[r2SCAN+rVV10] Li3MnO4 (Pmn21): largest spin moment on one atom = 1.581 μB
[PBEsol] MnTa2F12, sheet: largest spin moment on one atom = 4.356 μB
[MS-B86bl] MnAgAl2 (P4/mmm), (110)-oriented surface, film 5.9 angstroms in thickness: largest spin moment on one atom = 3.526 μB
[HSE06] RbGeFBr2 (P21/m), neutral vacant Br site, supercell size: 40 atoms (remark: doubtful: the result may have an error that comes from the set-up or the analysis): largest spin moment on one atom = 0.124 μB
[HSE06] tetragonal Ba2CoSi2O7, substitutional Ni impurity at the Co site, on 1 of 4 sublattice sites: largest spin moment on one atom = 2.708 μB
[HISS] GdCuO2 (R-3m): largest spin moment on one atom = 6.929 μB
[PBEsol] epsilon-HFeO2 (Pmn21), (100)-oriented surface, film 8.3 angstroms in thickness: largest spin moment on one atom = 3.454 μB
[r2SCAN] KCrS2 (P-3m1): largest spin moment on one atom = 3.091 μB; vs experimental value: KCrS2 (R-3m): ordered moment 3.04 μB (for Cr, powder neutron diffraction)
[LDA+U+SOC] CuAgMnSiS4 (I-4): largest spin moment on one atom = 4.498 μB, largest orbital moment on one atom, in size = 0.004 μB
[HSEsol] CmO (Fm-3m) (remark: not the ground state): largest spin moment on one atom = 6.438 μB
[r2SCAN] Rb2MnI6 (Fm-3m), neutral vacant I site, supercell size: 36 atoms: largest spin moment on one atom = 4.056 μB
[OFR2] sanguite (KCuCl3) (remark: not the ground state): largest spin moment on one atom = 0.520 μB